Calculated properties

hybrid DFT (HSE06) predicts that the (110) surface of KBaHgSb [F$\bar{4}$3m, No. 216] (5.8 Å slab) has a CBM depth below vacuum of 1.88 eV. DFT (PBEsol) predicts that a substitutional Ir impurity at the Ti site in ramsdellite-type titania (site fraction 1/8) has a net magnetic moment of the simulation cell (spin only) of 1 μB and a largest local magnetic moment (spin contribution) of 0.474 μB. hybrid DFT (HSE06) predicts that Hf3Ru4Al [Pmmm] has a compression modulus of 216 GPa. hybrid DFT (HSE06) predicts that the (10$\bar{1}$0) surface of La$_{3}$Pd$_{2}$NiSn$_{3}$ [P$\bar{6}$2m, No. 189] (6.6 Å slab) (remark: doubtful: it includes the strain energy of another functional's geometry) has a specific surface energy of 1.12 J/m^2. r²SCAN+rVV10 predicts that In$_{5}$Ga$_{2}$As$_{7}$ [R3m, No. 160] has a calculated energy of the lowest unoccupied state relative to the highest occupied state of 0.032 eV. DFT-LDA gives K$_{2}$NaGa$_{3}$Te$_{6}$ [C2/m, No. 12] (remark: doubtful: it includes the strain energy of another functional's geometry) an E$_{mix}$ (ref. NaGaTe$_{2}$ and KGaTe$_{2}$, both R$\bar{3}$m) of 5.454 meV per atom. DFT (PBEsol) predicts that the (101) surface of BaMn$_{2}$Ge$_{2}$ [I4/mmm, No. 139] (7.7 Å slab) has a specific surface energy of 1.02 J/m^2. BEEF-vdW predicts that a substitutional Ga impurity at the In site in Bi2Te3-type diindium tritelluride (site fraction 1/14) (remark: doubtful: it includes the strain energy of another functional's geometry) has a ΔE$_{sub}$ of 0.24 eV. r²SCAN+rVV10 predicts that neutral Ni on the Sb site in Zr$_{3}$Ti$_{3}$NiSb$_{2}$ [P31m, No. 157] (27-atom host supercell, chemical potentials taken from the elemental phases) has a formation enthalpy of 2.34 eV. DFT (r2SCAN) gives a substitutional Ir impurity at the Rh site (9-fold site) in ZrRhSn [P$\bar{6}$2c, No. 190] (site fraction 1/12) a ΔE$_{sub}$ of 0.18 eV. DFT (PBEsol) predicts that a neutral O vacancy in FrInO$_{2}$ [I$\bar{4}$2d, No. 122] (32-atom host supercell, chemical potentials taken from the elemental phases) has a formation enthalpy of 2.93 eV. DFT (PBEsol) predicts that the (001) surface of Sr$_{2}$NbN$_{3}$ [C2/c, No. 15] (18.7 Å slab) has a CBM depth below vacuum of 2.16 eV. sX-LDA predicts that a (100) surface slab of Cs$_{3}$Rb$_{2}$I$_{5}$ (thickness ≈ 8 Å, indexed as {211} in the underlying cubic cell, K substituted for the outermost Cs) has a CBM depth below vacuum of 2.40 eV. PBEsol0 gives a substitutional Sb impurity at the Bi site in Bi$_{2}$S$_{3}$O$_{12}$ [C2/c, No. 15] (site fraction 1/4) (remark: doubtful: the cell isn't fully relaxed) a calculated largest spacing between adjacent energy levels near the Fermi level of 6.512 eV and a calculated energy of the lowest unoccupied state relative to the highest occupied state of 6.512 eV. r²SCAN+rVV10+SOC predicts that a substitutional Ga impurity at the Ti site (site 1 of 2) in TiGeO$_{4}$ [Pmmm, No. 47] (site fraction 1/8) has a ΔE$_{sub}$ of 5.78 eV. hybrid DFT (HSE06) gives TlGeVCl6 [P312] a calculated energy of the lowest unoccupied state relative to the highest occupied state of 1.746 eV and a largest local magnetic moment (spin contribution) of 1.882 μB. DFT (r2SCAN) predicts that the (010) surface of Hf$_{5}$C$_{4}$N [Immm, No. 71] (6.9 Å slab) has a mean nearest-neighbour (NN) spacing of 2.250 Å, a slab thickness between the outermost nuclei of 4.654 Å and a minimum distance between any two atoms of 2.191 Å. hybrid DFT (HSE06) predicts that In$_{2}$AlP$_{3}$ [Cmc2$_{1}$, No. 36] has an a of 4.061 Å, a b-axis lattice constant of 21.16 Å, a cell length c of 6.652 Å, a density of 4.061 g/cm³, a mean nearest-neighbour (NN) spacing of 2.455 Å and a minimum distance between any two atoms of 2.358 Å. hybrid DFT (HSE06) gives MgRh$_{3}$Zn$_{2}$O$_{8}$ [R$\bar{3}$m, No. 166] an average DOS within approximately ±0.4 eV of the Fermi level of 0.222 states/eV per atom. DFT (PBEsol) gives Ru$_{5}$PdGa$_{6}$ [Immm, No. 71] a compression modulus of 218 GPa. HSEsol predicts that the (100) surface of BaAg$_{4}$Sb$_{2}$ [P4$_{2}$/mnm, No. 136] (12.7 Å slab) has a workfunction of 4.30 eV. DFT (r2SCAN) predicts that a substitutional In impurity at the Ga site in Sc$_{4}$PdAu$_{2}$Ga [R$\bar{3}$m, No. 166] (site fraction 1/4) has an a of 4.766 Å, a cell length c of 23.28 Å, an average bond length at the dopant site (14 nearest neighbors) of 3.126 Å and a per-atom volume change ΔV/V$_{0}$ of 1.059 %. HISS predicts that a substitutional Mg impurity at the Ca site (8-fold site) in Ca$_{2}$Ir$_{2}$GaSi [P4mm, No. 99] (site fraction 1/8) has an average DOS within approximately ±0.4 eV of the Fermi level of 0.272 states/eV per atom. DFT (r2SCAN) gives a substitutional Sn impurity at the P site (site 4 of 4) in RuSi$_{4}$P$_{4}$ [P1, No. 1] (site fraction 1/24) a ΔE$_{sub}$ of 3.11 eV. DD-RSH-CAM gives a neutral Al vacancy (6-fold site) in MgGaAlO4 [Cm] (28-atom cell) (remark: doubtful) a calculated largest spacing between adjacent energy levels near the Fermi level of 1.668 eV. BEEF-vdW gives Fe substituting for B in cubic BAs [F-43m] (1 in 27) a net magnetic moment of the simulation cell (spin only) of 1 μB and a largest local magnetic moment (spin contribution) of 1.049 μB. WC predicts that the (10-10) surface of Fe2Co2PtNi [P-3m1] (7.0 Å film) (remark: doubtful: the cells may differ in a second way, such as a distortion that only some of them made, so their differences needn't come from the stated change) has a magnetization M of 1.62 μB/atom. HISS gives the (100) surface of Au$_{5}$Ag$_{2}$Cu [I4/mmm, No. 139] (4.0 Å slab) a calculated band gap of 0.00 eV. OFR2 predicts that a neutral F vacancy (site 1 of 2) in NaNiF$_{3}$ (sodium nickel trifluoride) [Cmcm, No. 63] (30-atom host supercell, chemical potentials taken from the elemental phases) (remark: not the ground state; doubtful: it includes the strain energy of another functional's geometry) has a formation enthalpy of 4.67 eV. hybrid DFT (HSE06) gives MgCdSSe [Cm, No. 8] a calculated band gap of 2.52 eV. hybrid DFT (HSE06) gives a substitutional Ni impurity at the Pt site in RuPt [P4/nmm, No. 129] (site fraction 1/16) a ΔE$_{sub}$ of 0.45 eV. MS-B86bl predicts that Cs$_{2}$PbF$_{2}$Cl$_{2}$ [I4/mmm, No. 139] (remark: doubtful: it includes the strain energy of another functional's geometry) has a formation enthalpy of -2.04 eV/atom.